Computed values

## Zr8NO2 (#164), (10-10)-oriented surface, 5.8 Å thin film
HSE03 results
calculated band-gap energy: 0.0 eV

## Al2GaCuRh2Hf3 (#38)
LDA results
remark: doubtful: it includes the strain energy of another functional's geometry
formation energy: -0.7 eV atom⁻¹

## W3TaS5Se3 (#6), point defect V_{S}⁰ (site 5 of 5), 24-atom simulation cell
GFN1-xTB (tight binding) results
remark: doubtful: the average over energy may be far from the value at the Fermi level itself, and can even change the other way
average DOS within approximately ±0.4 eV of the Fermi level: 0.104 states/eV per atom

## BaCa2Ag3O6 (C2/m)
r²SCAN results
formation energy: -1.6 eV atom⁻¹

## A15 PtNb3 (#223), substitutional vanadium impurity at the platinum site, site fraction 1/8
PET-OMat-S (machine-learned potential) results
ΔE_sub: 1.7 eV

## Ti-Nb-Mo compound TiNb2Mo6 (#162)
SevenNet-0 (machine-learned potential) results
formation energy: -0.2 eV atom⁻¹

## B2 CuPd, point defect Bi_{Pd}, site fraction 1/16
r²SCAN results
ΔE_sub: 0.3 eV

## Cu-Sn-Bi compound Cu4Sn3Bi (#25)
PBEsol results
bulk modulus B: 89 GPa

## Pd-W compound PdW15 (#166), widely separated impurity pair
r²SCAN results
average DOS within approximately ±0.4 eV of the Fermi level: 0.541 states/eV per atom

## Sn2Ga19P15Sb6 (#8), widely separated impurity pair
r²SCAN+rVV10 results
calculated gap between the highest occupied and lowest unoccupied levels: 0.000 eV

## Sr3SeTe2 (P-3m1), neutral Sr vacancy (next to 3 Se and 3 Te), 24-atom cell, from the pure elements
PBEsol results
formation enthalpy: 6.0 eV

## PdNb2S4Se2 (C2/m), sheet, 1 layer
r²SCAN+D3(BJ) results
formation energy: -0.9 eV atom⁻¹

## AuCu2Zn (Pmm2)
r²SCAN+SOC results
average DOS within approximately ±0.2 eV of the Fermi level: 0.267 states/eV per atom
Fermi-surface average of vF: 10.16 10⁵ m/s

## SnSiGe2Se8 (#5)
HSE06 results
calculated band-gap energy: 2.6 eV

## Ta-Mo compound Ta2Mo (#12)
PBEsol results
formation energy: -0.1 eV atom⁻¹

## tetragonal iron hemiboride
r²SCAN results
cell length a: 5.088 Å
cell parameter along the c axis: 4.237 Å
lab value: a = 5.11, c = 4.249 Å (CuAl2 type)

## Zr-Nb compound Zr2Nb (#129)
r²SCAN+SOC results
average DOS within approximately ±0.4 eV of the Fermi level: 1.373 states/eV per atom

## barium tungsten oxide Ba2WO5 (#62), point defect Sn_{W}, site fraction 1/4
r²SCAN results
cell length a: 7.479 Å
b-axis lattice constant: 5.752 Å
cell parameter along the c axis: 11.57 Å
⟨d⟩ from the doped site to its 6 NNs: 2.060 Å
per-atom volume change ΔV/V0: 1.421 %

## Pd-Au compound Pd4Au3, (001)-oriented slab, t_film ≈ 10 Å, surface ∥ parent {110}_cubic, outermost Pd → Ag
r²SCAN results
average DOS within approximately ±0.2 eV of the Fermi level: 0.386 states/eV per atom

## Ca-Zr-Ir compound CaZrIr2 (#123), (110)-oriented surface, 9.1 Å thin film
r²SCAN results
average nearest-neighbor distance: 2.785 Å
slab thickness between the outermost nuclei: 7.605 Å
minimum interatomic distance: 2.645 Å

## manganese zinc carbide Mn2ZnC, (11-20)-oriented slab, ca. 8 Å thick, in the ordered crystal's own setting
PBEsol results
average DOS within approximately ±0.2 eV of the Fermi level: 0.667 states/eV per atom
spin polarization near EF: -2.94 %
maximum atom-resolved spin moment: 2.410 μB

## In5As2Sb3 (#166), (11-20)-oriented surface, 8.2 Å thin film
HISS results
work function Φ: 4.8 eV

## NbTi3Ge5Si3 (#3), point defect V_{Si}⁰ (next to 5 Ge, 1 Nb, 4 Si and 4 Ti), 36-atom simulation cell
HSE06 results
average DOS within approximately ±0.4 eV of the Fermi level: 0.314 states/eV per atom

## strontium silver zirconium sulfide Sr2Ag2ZrS5 (#12), point defect V_{Sr}⁰, 30-atom simulation cell
PBEsol results
calculated largest spacing between adjacent energy levels near the Fermi level: 0.469 eV
calculated gap between the highest occupied and lowest unoccupied levels: 0.000 eV